First-principles data

| Compound | Case | Functional | Remark | E$_a$ (relative to the adsorbed state) [eV] | E$_{TS}$ relative to separated reactants [eV] | Backward barrier from the adsorbed products [eV] | Energetic span δE, max(E$_j$ − E$_i$) with state j after state i, desorption included [eV] |
|---|---|---|---|---|---|---|---|
| Si(100)-2×1 with both atoms of every dimer capped by a single H | reaction Si-H* + AlMe3 → Si-AlMe2* + CH4 (ligand exchange on a hydrogen-ended surface), 1.18 nm² cell | rev-vdW-DF2//r2SCAN+rVV10 | not checked against measurements | 0.90 | 0.43 | 1.31 | 0.90 |